Calculated properties

Within revPBE, TaNbV₂O₁₀ in Pm is found to have a hole mass (harmonic mean over directions) of 2.581 m_e.
ordered Mg₀.₅Zn₀.₅O in Cm was studied in PBE, where its hole mass (harmonic mean over directions) equals 0.870 m_e.
Within r2SCAN, ScCu₂GaO₄ in P3̄m1 ((0001) plane strained biaxially by -3%) (remark: doubtful) is found to have a hole mass (harmonic mean over directions) of 0.954 m_e.
A two-dimensional structure of GeSe (biaxially strained in plane by +1.6%) was studied in LDA, where its hole mass (harmonic mean over directions) equals 0.150 m_e, its energy relative to the unstrained cell equals 4.324 meV/atom and its mean in-plane stress, positive in tension equals 1.121 N/m.
AlSb in F-43m (on the lattice of GaSb) was studied in revPBE+D3(BJ), where its hole mass (harmonic mean over directions) equals 0.175 m_e. In the lab, unstrained AlSb (F-43m) shows a hole mass of 0.4 m_e.
Within PBE, GeTiO₄ in Cmmm is found to have a hole mass (harmonic mean over directions) of 1.805 m_e.
Hf₃SnO₈ in Pmm2 was studied in SCAN, where its hole mass (harmonic mean over directions) equals 1.449 m_e.
WMoS₂Se₂ in P6̄m2 (+1% uniaxial deformation along [11̄00]) was studied in LDA, where its hole mass (harmonic mean over directions) equals 0.693 m_e, its energy relative to the unstrained cell equals 1.223 meV/atom and its uniaxial stress, positive in tension equals 2.141 GPa.
Ge2N2O in Imm2 (+1.5% uniaxial strain along [010]) was studied in PBE+D3, where its hole mass (harmonic mean over directions) equals 1.439 m_e, its energy relative to the unstrained cell equals 1.399 meV/atom and its uniaxial stress, positive in tension equals 2.152 GPa.
Within r2SCAN+D3(BJ), ordered BeI₁.₂₅Br₀.₇₅ in P1 (at 1 GPa) (remark: doubtful) is found to have a hole mass (harmonic mean over directions) of 2.166 m_e.
Within LDA, ordered Sc₀.₈In₀.₂N in R3̄m ((0001) plane strained biaxially by +1%) is found to have a hole mass (harmonic mean over directions) of 0.516 m_e, an energy relative to the unstrained cell of 3.229 meV/atom and a mean in-plane stress, positive in tension of 4.805 GPa.
Li₂BiAsSnS₆ in P3 was studied in PBE, where its hole mass (harmonic mean over directions) equals 1.111 m_e.
LaTaO₄ in P2/c was studied in r2SCAN+rVV10, where its hole mass (harmonic mean over directions) equals 1.885 m_e.
Within PBEsol, GeSi₂N₄ in Pm is found to have a hole mass (harmonic mean over directions) of 1.140 m_e.
ordered Ge₁.₅Sn₁.₅N₄ in R3̄m was studied in revPBE, where its hole mass (harmonic mean over directions) equals 0.714 m_e.
ZnSiN2 in P3m1 (-1% uniaxial strain along [0001]) was studied in PBE, where its hole mass (harmonic mean over directions) equals 0.601 m_e, its energy relative to the unstrained cell equals 1.284 meV/atom and its uniaxial stress, positive in tension equals -3.449 GPa.
In₄AlP₃As₂ in R3m ((0001) plane strained biaxially by -1.6%) was studied in PBE (remark: doubtful: the gap is so narrow that the bands may be inverted), where its hole mass (harmonic mean over directions) equals 0.101 m_e.
Within LDA, SrCdSbF in P4/nmm is found to have a hole mass (harmonic mean over directions) of 0.290 m_e.
ScB4N5 in R3m was studied in r2SCAN, where its hole mass (harmonic mean over directions) equals 0.709 m_e.
Within PBEsol, ordered In₁.₅Ga₀.₅O₃ in R3 (remark: doubtful) is found to have a hole mass (harmonic mean over directions) of 2.687 m_e.
Within r2SCAN, GeSi15 in Amm2 (+0.5% biaxial strain in the (010) plane) is found to have a hole mass (harmonic mean over directions) of 0.216 m_e, an energy relative to the unstrained cell of 0.677 meV/atom and a mean in-plane stress, positive in tension of 1.083 GPa.
Within r2SCAN+D3(BJ)-ATM, tetragonal Cu₂S is found to have a hole mass (harmonic mean over directions) of 0.998 m_e. When Cu2S (α, orthorhombic) is measured, the hole mass is 1.8 m_e.
LiNO₃ in R3m was studied in PBE+D3(BJ), where its hole mass (harmonic mean over directions) equals 2.106 m_e.
Within PBE, monoclinic AlNbO₄ (-1% uniaxial deformation along [001]) (remark: doubtful) is found to have a hole mass (harmonic mean over directions) of 2.992 m_e.
InGaAl₃P₅ in Imm2 ((010) plane strained biaxially by -2.4%) was studied in PBE+D4, where its hole mass (harmonic mean over directions) equals 0.310 m_e, its energy relative to the unstrained cell equals 12.60 meV/atom and its mean in-plane stress, positive in tension equals -4.093 GPa.
Within PBEsol, ordered W₀.₇₅Mo₀.₂₅O₃ in Cm (uniaxial ε_[100] = +2.4%, ε⊥ = 0) (remark: doubtful) is found to have a hole mass (harmonic mean over directions) of 1.811 m_e.
A two-dimensional structure of In₃GaSe₃S (biaxially strained in plane by -2.4%) was studied in r2SCAN, where its hole mass (harmonic mean over directions) equals 0.297 m_e.
Within mBJ, ordered Sn₀.₅Ge₀.₅O₂ in Pmn2₁ (+2% uniaxial deformation along [100]) is found to have a hole mass (harmonic mean over directions) of 1.893 m_e.
Within RPBE, AgBiF4 in Cmmm (remark: doubtful) is found to have a hole mass (harmonic mean over directions) of 4.629 m_e.
Within PBE, Zn₃GeO₄ in R3m (remark: doubtful: the gap is so narrow that the bands may be inverted) is found to have a hole mass (harmonic mean over directions) of 3.277 m_e.
Within PBEsol, NaLaHf₂O₆ in I4̄2m (uniaxial ε_[001] = +2%, ε⊥ = 0) is found to have a hole mass (harmonic mean over directions) of 1.176 m_e and a uniaxial stress, positive in tension of 6.633 GPa.
Within RPBE, NaLiTaNbO₆ in R3 (-0.5% uniaxial deformation along [11̄00]) is found to have a hole mass (harmonic mean over directions) of 2.901 m_e.